Simulation summary

compound, symmetry, functional, first-neighbor distance r(Pd–In) [Å], first-neighbor distance r(Pd–Pt) [Å]
Pd2PtIn, P4/mmm, DFT-r2SCAN, 2.82, 2.82